Within r2SCAN, the (311) surface of WIrAl in F-43m is found to have a surface energy of 2.6 J/m2.